Simulation summary

r2SCAN gives Sr$_{4}$CuCoN$_{4}$ [No. 12] (+1% biaxial strain parallel to (001)) a largest Co–ligand distance in the first coordination shell of 1.671 Å and a strain component in the direction normal to (001) of -0.800 %.
r2SCAN predicts that Co$_{2}$TiAl$_{4}$ [No. 8] (-0.75% strain applied along the [001] axis) has a largest Co–ligand distance in the first coordination shell of 3.134 Å and a strain averaged over the two transverse directions of 0.251 %.
PBEsol predicts that CoCuAl [Imma] (at 12 GPa) has a largest Co–ligand distance in the first coordination shell of 2.308 Å and a volume change of -6.122 %.
PBE predicts that RuRhCo$_{2}$ [No. 8] (+2% biaxial strain parallel to (010)) has a largest Co–ligand distance in the first coordination shell of 2.688 Å and a strain component in the direction normal to (010) of -1.385 %.
rev-vdW-DF2 gives CoCuTe3 [C2/m] (-1% biaxial strain in the (001) plane) a largest Co–ligand distance in the first coordination shell of 2.563 Å and a strain component in the direction normal to (001) of 1.221 %.
PBEsol predicts that CoSb$_{2}$ [No. 58] (+1% strain applied along the [010] axis) has a largest Co–ligand distance in the first coordination shell of 2.531 Å and a strain averaged over the two transverse directions of -0.178 %.
LDA gives Fe5Co3B4 [Cm] (-1.6% biaxial strain in the (010) plane) a largest Co–ligand distance in the first coordination shell of 2.631 Å and a strain component in the direction normal to (010) of 1.712 %.
PBE predicts that Mn$_{3}$CoNi$_{4}$ [No. 65] has a largest Co–ligand distance in the first coordination shell of 2.661 Å.
PBE gives TiVCo$_{2}$Si$_{2}$ [No. 26] (+1.2% strain applied along the [001] axis) a largest Co–ligand distance in the first coordination shell of 2.839 Å and a strain averaged over the two transverse directions of -0.333 %.
PBE predicts that Ir$_{2}$CoNi$_{5}$Si$_{8}$ [No. 6] (-2% strain applied along the [010] axis) has a largest Co–ligand distance in the first coordination shell of 2.855 Å and a strain averaged over the two transverse directions of 0.824 %.
PBEsol gives CoAgSi$_{2}$ [No. 26] (-2% biaxial strain parallel to (100)) a largest Co–ligand distance in the first coordination shell of 2.396 Å and a strain component in the direction normal to (100) of 2.960 %.
PBEsol gives RuCo$_{5}$ [No. 12] (-1% biaxial strain parallel to (100)) a largest Co–ligand distance in the first coordination shell of 2.526 Å and a strain component in the direction normal to (100) of 0.410 %.
r2SCAN gives CoWP [No. 62] (-1% strain applied along the [010] axis) a largest Co–ligand distance in the first coordination shell of 2.302 Å and a strain averaged over the two transverse directions of 0.331 %.
PBEsol gives FeCo3 [Pmm2] (+0.5% biaxial strain in the (001) plane) a largest Co–ligand distance in the first coordination shell of 2.497 Å and a strain component in the direction normal to (001) of -0.452 %.
PBEsol predicts that Pd2PtCo3O6 [C2/m] (+0.75% biaxial strain in the (010) plane) has a largest Co–ligand distance in the first coordination shell of 1.904 Å and a strain component in the direction normal to (010) of -0.656 %.
PBEsol predicts that Ir3Co [Cmmm] (+2.25% biaxial strain in the (001) plane) has a largest Co–ligand distance in the first coordination shell of 2.714 Å and a strain component in the direction normal to (001) of -1.116 %.